amorphous phase of In-Ga-Zn-O with 3:2:1 cation stoichiometry, Zn atom (with a share of the trapped electrons; neighbours O at 1.91, 1.97 and 2.06 Å; nearest metal Ga at 2.52 Å; 2.91 Å from the defect) at interstitial H (charge -1; as a hydroxyl; nearest metals Ga at 2.4 Å, In at 2.8 Å, Zn at 2.9 Å, Zn at 3.0 Å and Ga at 3.6 Å); LAK ΔSCF on r²SCAN geometries (remark: not checked against measurements; a learned potential made the glass; it may ionize in a larger cell; metals trap two of the electrons, and in HSE06 such forms are almost never as stable as charge +1; includes a lasting rearrangement of the glass; without the cell's charged background, about 0.2 eV higher per unit of positive charge); EB(Zn 2p) − ⟨EB(Zn 2p, defect-free film)⟩: -0.44 eV
amorphous phase of In-Ga-Zn-O with 1:1:4 cation stoichiometry, Zn atom (with a share of the trapped electrons; neighbours O at 1.95, 2.03 and 2.05 Å; nearest metal Ga at 2.41 Å; 2.92 Å from the defect) at an O vacancy holding one H (charge -1; as H on metal; the missing O was bonded to 2 Ga and 2 Zn; nearest metals Zn at 1.3 Å, Ga at 1.9 Å, Ga at 2.4 Å, Zn at 2.5 Å and Zn at 2.9 Å); r²SCAN ΔSCF (remark: not checked against measurements; a learned potential made the glass; metals trap two of the electrons, and in HSE06 such forms are almost never as stable as charge +1; without the cell's charged background, about 0.2 eV higher per unit of positive charge); EB(Zn 2p) − ⟨EB(Zn 2p, defect-free film)⟩: -0.10 eV
amorphous gallium zinc oxide with an atomic Ga:Zn ratio of 1:5, Zn atom (neighbours O at 1.93, 1.99 and 2.13 Å; H at 1.61 Å; nearest metal Ga at 2.69 Å; 1.61 Å from the defect) at an O vacancy holding one H (charge -1; as H on metal; the missing O was bonded to 1 Ga and 3 Zn; nearest metals Ga at 1.6 Å, Zn at 1.8 Å, Zn at 2.1 Å, Zn at 2.7 Å and Ga at 3.2 Å); HSE06 ΔSCF on r²SCAN geometries (remark: not checked against measurements; a learned potential made the glass; metals trap two of the electrons, and in HSE06 such forms are almost never as stable as charge +1; without the cell's charged background, about 0.2 eV higher per unit of positive charge); EB(Zn 2p) − ⟨EB(Zn 2p, defect-free film)⟩: 0.38 eV
amorphous In-Zn oxide (In:Zn = 2:1), Zn atom (neighbours O at 1.83, 1.84 and 1.93 Å; nearest metal Zn at 3.13 Å; 2.41 Å from the defect) at an O vacancy (charge +2; the missing O was bonded to 1 In and 3 Zn; nearest metals Zn at 1.9 Å, Zn at 2.3 Å, Zn at 2.4 Å, In at 2.5 Å and In at 3.3 Å); LAK ΔSCF on r²SCAN geometries (remark: not checked against measurements; a learned potential made the glass; without the cell's charged background, about 0.2 eV higher per unit of positive charge); EB(Zn 2p) − ⟨EB(Zn 2p, defect-free film)⟩: 0.47 eV